With CCSD(T)//ωB97X-D3(BJ), we obtain for the gas-phase dissociative electron attachment e⁻ + CH2=CMeCOOMe → CH3OC(O)CCH2⁻ + CH3 (parent molecule: methyl methacrylate) (remark: not checked against measurements) a thermochemical threshold energy at 0 K of 2.64 eV.

With B2GP-PLYP-D3(BJ)//ωB97X-D3(BJ), we obtain for the gas-phase dissociative ionization e⁻ + SiMeI → SiI⁺ + CH3 + 2 e⁻ (remark: not checked against measurements) a thermochemical threshold energy at 0 K of 10.09 eV.

With ωB97M-V//ωB97X-D3(BJ), we obtain for the gas-phase dissociative electron attachment e⁻ + InMe(NHMe) → In(NHMe)⁻ + CH3 (remark: not checked against measurements) a thermochemical threshold energy at 0 K of 0.79 eV.

Calculations on the gas-phase dissociative electron attachment e⁻ + Ru(tBu-dad) → Ru⁻ + tBu-dad (tBu-dad: 1,4-di-tert-butyl-1,4-diazabutadiene) with ωB97M-V//ωB97X-D3(BJ) (remark: not checked against measurements; a ground state's spin is unsure; an atom's spin-orbit lowering may be too small) yield a thermochemical threshold energy at 0 K of 1.36 eV.